DFT results

DFT-r2SCAN gives NiCrP (Pnma) (remark: not the ground state; doubtful) a heat of formation of -0.61 eV/atom.

DFT (LDA) predicts that Li at the Si position in Ni₂HfSi₂ (I4/mmm) (25% Li) has a density of states N(E) averaged over approximately EF ± 0.4 eV of 0.623 states/eV per atom.

TASK predicts that a neutral vacant Cl site in TiTlCs₂Cl₆ (R3̄) (30-atom cell) has a net magnetic moment of the simulation cell (spin only) of 4 μ_B and a largest on-site spin moment of 1.404 μ_B.

PET-OMat-S (machine-learned potential) predicts that SnGe₂SiS₈ (P2) has a bulk modulus of 17 GPa.

DFT-HSE06 predicts that a (100) thin film of Sn₄Rh₃ (about 12 Å thick) has a WF of 4.19 eV.

DFT-PBEsol predicts that Mn substituting for V in VTa4NbC6 (P3m1) (1 in 4) has an energy of substitution of 1.90 eV.

rVV10 predicts that a neutral vacant Te site (next to 1 Mo and 2 Ti) in MoWTi₂Te₈ (Pmm2) (24-atom cell) has a density of states N(E) averaged over approximately EF ± 0.4 eV of 0.621 states/eV per atom.

DFT-PBEsol predicts that a neutral Sb-on-Mn antisite in Mn2Sb2O7 (Fd-3m) (44-atom cell) (remark: not the ground state) has a density of states N(E) averaged over approximately EF ± 0.4 eV of 0.055 states/eV per atom, a spin polarization P close to the Fermi level of -4.67 %, a net magnetic moment of the simulation cell (spin only) of 34.9 μ_B and a largest on-site spin moment of 4.399 μ_B.

DFT-HSE06 gives Zn2PAs3 (Cmc21) a calculated Eg of 0.86 eV.

DFT-PBEsol predicts that Co substituting for Zn in ilmenite-type ZnGeO3 (R-3) (1 in 8) has a net magnetic moment of the simulation cell (spin only) of 3 μ_B and a largest on-site spin moment of 2.504 μ_B.

MACE-MPA-0 (machine-learned potential) predicts that the (100) surface of Sr2FeMoO6 (I4/m) (11.0 Å film) has a surface energy of 0.88 J/m^2.

DFT-r2SCAN gives Ga6P4AsSb (Pm) a lattice parameter along the a axis of 6.859 angstrom, a unit-cell edge length b of 3.959 angstrom and a lattice parameter c of 9.714 angstrom.